Simulation summary

Within B3LYP-D4/C-PCM with 12 explicit outer waters, [AsCl2(OH)] (solvent: water) (trigonal pyramidal, singlet) is found to have a mean bond length from As to Cl of 2.262 Å, a mean bond length from As to hydroxide of 1.774 Å, a number of hydrogen bonds donated to the outer waters of 1 and a number of hydrogen bonds accepted from the outer waters of 2.